DFT results

β-silicon carbide (-3% uniaxial strain along [110]) was studied in Vashishta (force field), where its strain energy Es equals 10.17 meV per atom and its uniaxial stress (+ tensile, − compressive) equals -10.53 GPa.
trigonal ScGe2SbTe5 in P3m1 (+1% biaxial strain in the (0001) plane) was studied in rev-vdW-DF2, where its strain energy Es equals 1.396 meV per atom and its avg. in-plane stress (+ = tension) equals 0.790 GPa.
cubic BaTiO3 in Pm-3m (+5.4% shear strain between [110] and [001]) was studied in CHGNet 0.3.0 (machine-learned potential), where its strain energy Es equals 11.31 meV per atom and its σ_shear equals 5.140 GPa.
tetragonal CaPbTe2 in P4/mmm (+0.8% biaxial strain in the (001) plane) was studied in DFT-LDA, where its strain energy Es equals 1.522 meV per atom and its avg. in-plane stress (+ = tension) equals 0.990 GPa.
Within PET-MAD-S 1.6 (machine-learned potential), trigonal B2NP in P3m1 (-1% biaxial strain in the (11-20) plane) is found to have a strain energy Es of 3.358 meV per atom and an avg. in-plane stress (+ = tension) of -6.044 GPa.
A freestanding sheet of SnSSe (+2% biaxial strain in its plane) was studied in DFT (PBEsol), where its strain energy Es equals 7.717 meV per atom and its average in-plane stress σ2D (+ tensile, − compressive) equals 1.532 N/m.
Within PET-MAD-S 1.6 (machine-learned potential), monoclinic Ta2N2PCl in Pc (+2% biaxial strain in the (010) plane, other dimensions held) is found to have a strain energy Es of 12.71 meV per atom and an avg. in-plane stress (+ = tension) of 6.692 GPa.
cristobalite-type BPO4 in I-4 (+1.6% biaxial strain in the (001) plane, other dimensions held) was studied in MACE-MPA-0+D3(BJ) (machine-learned potential), where its strain energy Es equals 1.622 meV per atom and its avg. in-plane stress (+ = tension) equals 1.500 GPa.
tetragonal Na5NiSO2 in P4/mmm (+2% biaxial strain in the (100) plane) was studied in MACE-MPA-0 (machine-learned potential), where its strain energy Es equals 3.701 meV per atom and its avg. in-plane stress (+ = tension) equals 1.437 GPa.
MgI2 in R-3m (-2.4% biaxial strain in the (0001) plane) was studied in vdW-DF, where its strain energy Es equals 7.986 meV per atom and its avg. in-plane stress (+ = tension) equals -1.512 GPa.
BaAgAs in P63/mmc (+1.5% uniaxial strain along [0001], other dimensions held) was studied in DFT (PBE), where its strain energy Es equals 1.112 meV per atom and its uniaxial stress (+ tensile, − compressive) equals 0.931 GPa.
monoclinic Ga3Al3N2P4 in Cm (-0.8% biaxial strain in the (010) plane) was studied in DFT-LDA, where its strain energy Es equals 1.463 meV per atom and its avg. in-plane stress (+ = tension) equals -1.711 GPa.
Within MS2, trigonal Sn2GeTe3 in P-3m1 (-1% biaxial strain in the (0001) plane) (remark: doubtful) is found to have a strain energy Es of 1.398 meV per atom.
cubic barium zirconate (+2.25% shear strain between [001] and [110]) was studied in rigid-ion Morse (force field), where its strain energy Es equals 1.934 meV per atom and its σ_shear equals 1.864 GPa.
Within rigid-ion Morse (force field), tetragonal BaSrTi2O6 (BST50) in P4/mmm (-0.75% uniaxial strain along [001]) is found to have a strain energy Es of 0.341 meV per atom and a uniaxial stress (+ tensile, − compressive) of -1.161 GPa.
hexagonal TaNbC2 in P-6 (-0.8% biaxial strain in the (0001) plane) was studied in PET-MAD-S 1.6 (machine-learned potential), where its strain energy Es equals 2.808 meV per atom and its avg. in-plane stress (+ = tension) equals -4.637 GPa.